Calculated properties

With LDA, we obtain for m-HfO₂ (P21/c) with Zr on 25% of cation sites, dopants filling adjacent cation planes in turn normal to the polar-phase b axis (no external stress, supercell composition Hf₂₄Zr₈O₆₄) (remark: not checked against measurements) a tr(ε_∞)/3 of 5.06. With r2SCAN, we obtain for an isolated 0.84 nm thick (001) slab of orthorhombic nickel monosilicide (NiSi) (space group Pnma, orthorhombic) (12 atomic layers thick, Si surface and Ni subsurface layers 0.59 Å apart on each side before relaxation, [010] transport at 300 K, resolved by projection onto atom-centered spheres) (remark: a slightly lower magnetic state may exist) a ballistic conductance projected onto layer 1 from the top (Si), normalised to the total of 6.0 %, a ballistic conductance projected onto layer 2 from the top (Ni), normalised to the total of 14.6 %, a ballistic conductance projected onto layer 3 from the top (Ni), normalised to the total of 11.4 %, a ballistic conductance projected onto layer 4 from the top (Si), normalised to the total of 3.1 %, a ballistic conductance projected onto layer 5 from the top (Si), normalised to the total of 2.7 % and a ballistic conductance projected onto layer 6 from the top (Ni), normalised to the total of 12.2 %. With transition-state theory on rev-vdW-DF2//r²SCAN+rVV10, we obtain for HfCl4 adsorbed on a full inhibitor layer of 1,2-ethanedithiol (bound by ethanedithiol + NH2* → C2H5S2* + NH3; 3.4 per nm²), less one molecule per cell, on amorphous Si3N4 with 4.3 NH2 and 4.3 NH per nm² (1.16 nm² cell, gas at 10 Pa) (remark: not checked against measurements; one patch of a glass that a learned potential made; the reference layer relaxed to a lower form; the slab has a lower form; with estimated vibrations) a log10(θ) at adsorption-desorption equilibrium for the intact molecule, 250 °C, reactions ignored of -4.1. Calculations on the point defect P_S in zincblende cadmium sulphide (space group F4̄3m, cubic) with DD-RSH-CAM (remark: a charge may not be stable; this method missed its lab check on levels) yield a zero-phonon transition energy for electron capture by the q = 0 defect of 1.46 eV, a reorganisation energy λ for electron capture by a centre of charge 0 of 0.50 eV, a mean energy of the phonons coupled to electron capture by a center of charge 0 of 24 meV, a lower bound on the HR factor for electron capture at charge 0 of 20.6, a classical energy barrier to non-radiative electron capture by the defect in charge state 0 of 0.46 eV and a peak emission energy E_em for electron capture at charge 0 (if radiative) of 0.96 eV. Calculations on a shorted capacitor of polar (Pca21) ZrO2 (111) between Ru(0001) electrodes (4 cation planes thick, hcp Ru strained to fit the film, abrupt single-domain model, polarization counted from cubic fluorite) with r²SCAN+rVV10 (remark: not checked against measurements; rough, as the film has no bulk-like middle) yield an out-of-plane polarization at the film center normalized to the bulk value of 119 %. With r²SCAN+rVV10, we obtain for antipolar orthorhombic (Pbca) Hf₀.₅Zr₀.₅O₂ doped with 6.25 cat.% Ga, charge-compensated by oxygen vacancies on 1.56% of the O sites (ε_xx = ε_yy = -3% referred to the polar phase's (001) plane, this phase's own lowest-energy orientation, one SQS realization, Hf₁₅Zr₁₅Ga₂O₆₃) (remark: not checked against measurements) a shortest edge length of the pseudo-cubic unit cell of 4.876 Å, a pseudocubic lattice parameter b_pc, with a_pc ≤ b_pc ≤ c_pc of 5.086 Å and a longest pseudocubic lattice constant of 5.266 Å. Calculations on the point defect Y_Si in alpha-quartz silicon dioxide (charge +1, spin 1, about C1 symmetry, nucleus: O with 1 Si at 1.66 Å, with the most spin) with HSE06 (remark: a lower, rearranged state exists) yield a ¹⁷O HFC principal value A_ii (lowest in magnitude) of 37.4 MHz, an intermediate-magnitude principal value of the ¹⁷O hyperfine tensor of 43.2 MHz, a largest-magnitude principal value of the ¹⁷O hyperfine tensor of -159 MHz and a core-polarisation term of the isotropic ¹⁷O HFCC of 57.8 MHz. Calculations on an In atom (with a share of the trapped electrons; neighbours O at 2.22, 2.28, 2.29 and 2.44 Å; nearest metal Zn at 2.57 Å; 2.66 Å from the defect) at interstitial H (charge -1; as a hydroxyl; nearest metals Ga at 2.4 Å, In at 2.4 Å, Zn at 2.4 Å, In at 2.7 Å and Ga at 3.4 Å) in amorphous InGaZnO4 (cooled at 3 K/ps) with HSE06 ΔSCF on r²SCAN geometries (remark: not checked against measurements; a learned potential made the glass; metals trap two of the electrons, and in HSE06 such forms are almost never as stable as charge +1; includes a lasting rearrangement of the glass; without the cell's charged background, about 0.2 eV higher per unit of positive charge) yield an In 3d chemical shift in binding energy, referenced to the average of all In sites in the defect-free film of -0.20 eV. With r²SCAN+rVV10, we obtain for indium-doped wurtzite Al₀.₈₃Sc₀.₁₇N (8.33% of cation sites) (cell and ions relaxed to zero stress, single Al₃₆Sc₈In₄N₄₈ SQS cell) a Bader charge of Al (average) of 2.49 e, a Bader charge of In (average) of 1.53 e, a Bader charge of Sc (average) of 1.89 e and a Bader charge of N (average) of -2.31 e. Calculations on an In atom (bonded to 6 O; 3.47 Å from the defect) at an O vacancy (charge +2; the missing O was bonded to 2 In and 1 Zn; nearest metals Zn at 2.1 Å, In at 2.4 Å, In at 2.4 Å, Zn at 3.0 Å and In at 3.3 Å) in amorphous indium gallium zinc oxide with an atomic ratio of In:Ga:Zn = 5:1:6 with HSE06 on r²SCAN geometries (remark: such values missed their lab check, which had only other elements; a learned potential made the glass; includes a lasting rearrangement of the glass) yield a QCC C_Q for In-115 of -319 MHz. With HSE06 on r²SCAN geometries, we obtain for the C primary knock-on atom (PKA) in cubic carbon (C) (space group Fd3̄m, cubic) (PKA bonded to 4 C, 184-atom supercell, T = 0 K, recoil about 3° off [1̄1̄1̄] and 69° from the direction to a bonded neighbor, impact parameter 0.2 Å with the C atom 4.6 Å ahead, single trajectory at a PKA energy of 32.6 eV) (remark: not checked against measurements) a maximum potential energy along the trajectory relative to the perfect crystal of 28.56 eV. With LDA, we obtain for oxygen-doped wurtzite AlN (12.5% of the anion sites) with 4.17% compensating cation vacancies (unstressed, Al₄₆N₄₂O₆ simulation cell, polarization switching of 48 f.u. along the lowest unconstrained path identified) (remark: not checked against measurements) a ΔE_sw (switching barrier) of 80.1 meV per formula unit.